Computed values

crystal & case & functional & remark & reacting Si···H separation at the transition state [angstrom] & reacting Mo···O separation at the transition state [angstrom] & reacting Si···O separation at the transition state [angstrom] & reacting Mo···H separation at the transition state [angstrom] \\
\hline
amorphous SiO2 with 4.1 OH per nm² & reaction O-[C3H9Si]* + MoCp2H2 → O-MoH(C5H5)2* + [C3H9Si]H (MoCp2H2 = bis(cyclopentadienyl)dihydridomolybdenum) at a full inhibitor layer of (dimethylamino)trimethylsilane (bound by SiMe3(NMe2) + H* → SiC3H9* + C2H7N; 2.8 per nm²), 1.45 nm² cell & r2SCAN+rVV10 & a spectator ligand has slipped on or left its metal; one patch of a glass that a learned potential made; the slab has a lower form & 1.66 & 2.23 & 2.03 & 1.81 \\